Calculated properties

bare TiN(100), bis(ethylcyclopentadienyl)ruthenium adsorbed on a full inhibitor layer of CF3COOH (bound by CF3COOH → C2O2F3* + ½ H2; 5.6 per nm²), less one molecule per cell,, 1.78 nm² cell by rev-vdW-DF2//r2SCAN+rVV10 (remark: not checked against measurements) -> molecular ΔE_ads (negative for binding) -0.58 eV
clean C54-TiSi2(001) surface, tetrakis(tert-butoxo)hafnium adsorbed, 1.57 nm² of surface per supercell by r2SCAN+rVV10 (remark: not checked against measurements; the slab has a lower form) -> molecular ΔE_ads (negative for binding) -3.54 eV